Calculated properties

With r2SCAN meta-GGA, we obtain for NaHP2O6 (C2) a mass per unit volume of 2.31 g/cm3 and an atomization energy per atom of 4.84 eV atom⁻¹. Calculations on monoclinic Co5Na2I12 (P2/m, No. 10) with r2SCAN+U yield a mass per unit volume of 4.65 g/cm3 and a formation energy with respect to competing phases of 24 meV atom⁻¹. Calculations on SrB3O5Cl (P-421m) with r2SCAN meta-GGA yield a mass per unit volume of 3.00 g/cm3, a formation energy with respect to competing phases of 92 meV atom⁻¹ and an atomization energy per atom of 6.26 eV atom⁻¹. Calculations on tetragonal PbNa2P4O12 (I4/mcm, No. 140) with r2SCAN meta-GGA yield a mass per unit volume of 3.74 g/cm3, a formation energy with respect to competing phases of 16 meV atom⁻¹ and an atomization energy per atom of 5.06 eV atom⁻¹. Calculations on monoclinic Ti2Li3O5 (C2/m, No. 12) with r2SCAN meta-GGA yield a mass per unit volume of 3.70 g/cm3, a formation energy with respect to competing phases of 1 meV atom⁻¹ and an atomization energy per atom of 5.70 eV atom⁻¹. Calculations on orthorhombic PbIrCa (Pnma, No. 62) with r2SCAN meta-GGA yield a mass per unit volume of 10.65 g/cm3, a formation energy with respect to competing phases of 127 meV atom⁻¹, an atomization energy per atom of 4.40 eV atom⁻¹ and a DOS at EF of 0.55 per eV per atom. With r2SCAN meta-GGA, we obtain for wurtzite-derived Mg2SbN3 (Cmc21) a mass per unit volume of 4.35 g/cm3, a formation energy with respect to competing phases of -14 meV atom⁻¹ and an atomization energy per atom of 3.92 eV atom⁻¹. Calculations on cubic BiRhLa (F-43m, No. 216) with r2SCAN meta-GGA yield a mass per unit volume of 9.28 g/cm3, an atomization energy per atom of 4.70 eV atom⁻¹ and a DOS at EF of 1.85 per eV per atom. With r2SCAN meta-GGA, we obtain for LuV2Si2C (P4/mmm) a mass per unit volume of 6.76 g/cm3, an atomization energy per atom of 5.72 eV atom⁻¹ and a DOS at EF of 0.348 per eV per atom. With r2SCAN meta-GGA, we obtain for monoclinic La3Te2I5 (P2_1/m, No. 11) a mass per unit volume of 5.18 g/cm3, a formation energy with respect to competing phases of 26 meV atom⁻¹ and an atomization energy per atom of 4.05 eV atom⁻¹. Calculations on SnO (Pmn21) with r2SCAN+rVV10 yield a mass per unit volume of 5.88 g/cm3, a formation energy with respect to competing phases of 130 meV atom⁻¹ and an atomization energy per atom of 4.49 eV atom⁻¹. In experiments on SnO (P4/nmm), the density is 6.45 g/cm³ (given as specific gravity) and the cohesive energy is 837.1 kJ/mol (standard enthalpy of atomisation at 298 K). With r2SCAN+U+rVV10, we obtain for Zn2FeOCl5 (Amm2) a mass per unit volume of 3.21 g/cm3 and a formation energy with respect to competing phases of 52 meV atom⁻¹. With r2SCAN meta-GGA, we obtain for MgRhGe (P4/nmm) a mass per unit volume of 6.53 g/cm3, a formation energy with respect to competing phases of 32 meV atom⁻¹, an atomization energy per atom of 4.25 eV atom⁻¹ and a DOS at EF of 0.41 per eV per atom. Calculations on Ba2TiGe2O8 (P4bm) with r2SCAN+rVV10 yield a mass per unit volume of 4.88 g/cm3, a formation energy with respect to competing phases of 25 meV atom⁻¹ and an atomization energy per atom of 5.84 eV atom⁻¹. Experimentally, it has a density of 4.89 g/cm³ (fresnoite type, powder, X-ray). Calculations on tetragonal ThS2O8 (I-4m2, No. 119) with r2SCAN+rVV10 yield a mass per unit volume of 4.79 g/cm3, a formation energy with respect to competing phases of 39 meV atom⁻¹ and an atomization energy per atom of 5.47 eV atom⁻¹. Measurements on ThS2O8 (phase not stated) find a density of 4.23 g/cm³. With r2SCAN+rVV10, we obtain for monoclinic AcOI2 (C2/m, No. 12) a mass per unit volume of 6.48 g/cm3, a formation energy with respect to competing phases of 31 meV atom⁻¹ and an atomization energy per atom of 4.70 eV atom⁻¹.